Calculated properties

compound, space group, measured, method, bulk elastic modulus [GPa]
Sc4PN3, Pm-3m, -, GGA-PBEsol, 161
zinc orthovanadate, "R3̄m, #166", "Zn3V2O8 (Cmce): bulk modulus 120 GPa (298 K, X-ray diffraction)", r2SCAN meta-GGA, 138
Sr3AgIn, Cmcm, -, PET-MAD-S 1.6 (machine-learned potential), 23
VRuRhZn, "F4̄3m, #216", -, GGA-PBEsol, 248
MgSc₅Ni₆, "Immm, #71", -, PET-OMat-S (machine-learned potential), 101
Ti5Ru, P63/mmc, -, GGA-PBEsol, 137
Ag3Cu4, I4/mmm, -, MACE-MPA-0 (machine-learned potential), 100
LaY2In3Se6, C2/m, -, PET-OMAD-S (machine-learned potential), 40
Mg₂Pd₃Pb, "C2/m, #12", -, GGA-PBEsol, 110
ordered Al₀.₂₅Ga₀.₇₅P₀.₅As₀.₅, "I4/mmm, #139", -, MACE-MPA-0 (machine-learned potential), 86
Ti₁₂SnPb₃, "Imm2, #44", -, PET-MAD-S 1.6 (machine-learned potential), 98
Sc5Ag4In, P4/mmm, -, PET-OMAD-S (machine-learned potential), 82
AgCu₂Zn₃, "P4/mmm, #123", -, GGA-PBEsol, 128
Zr₃SnO₈, "P4̄3m, #215", -, MACE-MPA-0 (machine-learned potential), 220
Zr4Au4AlGa3, P-43m, -, r2SCAN meta-GGA, 128
BaSr2SnO, P4/mmm, -, MACE-MPA-0 (machine-learned potential), 44